Computed values

According to HSE06, the (0001) face of ZrTi2Ni9 in R-3m (6.2 Å thick) has a density of electronic states g(E) within roughly 0.2 eV on either side of the Fermi level of 0.414 states/eV per atom.
According to r2SCAN, the (010) face of HfIn2 in Cmmm (6.7 Å thick) (remark: doubtful) has a density of electronic states g(E) within roughly 0.2 eV on either side of the Fermi level of 0.471 states/eV per atom.
According to PBEsol, a film with its surfaces parallel to the (001) planes of Ta10Nb (slab thickness ca. 7 Å, Miller indices {510} in the underlying cubic lattice, Ti substitution at the outermost Ta positions) has a density of electronic states g(E) within roughly 0.2 eV on either side of the Fermi level of 1.287 states/eV per atom.
At the PBEsol level, the (100) surface of WPd3 in I4/mmm (7.7 Å film) shows a density of electronic states g(E) within roughly 0.2 eV on either side of the Fermi level of 0.767 states/eV per atom.
At the r2SCAN level, Cu2HgGeSTe3 in Cm shows a density of electronic states g(E) within roughly 0.2 eV on either side of the Fermi level of 0.042 states/eV per atom.
According to HSE06, the (110) surface of YSc2Ni3 in P4/mmm (6.8 Å film) (remark: doubtful) has a density of electronic states g(E) within roughly 0.2 eV on either side of the Fermi level of 0.593 states/eV per atom.
At the r2SCAN+SOC level, the (11-20) face of Ti2TaNbC3 in R3m (4.6 Å thick) shows a density of electronic states g(E) within roughly 0.2 eV on either side of the Fermi level of 0.666 states/eV per atom.
At the PBEsol level, the (110) face of WMn2Ga in P4/mmm (6.3 Å thick) shows a density of electronic states g(E) within roughly 0.2 eV on either side of the Fermi level of 0.877 states/eV per atom, a spin polarization near the Fermi level of -56.49 % and a max. atomic spin moment ms of 1.897 Bohr magnetons.